## ZrTaW4 (P63mc)
LDA (VWN) results
remark: doubtful: it includes the strain energy of another functional's geometry
formation energy referenced to the P63/mmc phases of TaW2 and ZrW2: -5.761 meV per atom